formula & system & theory & average distance between the defect C and its 3 neighbouring Ge atoms in a supercell of 64 lattice sites sampled at a single k-point [Å] \\
\hline
diamond-cubic germanium & lattice vacancy next to a carbon substitutional (V_Ge–C_Ge), experimental lattice constants, q = -2, C_3v point group & RPBE & 1.984 \\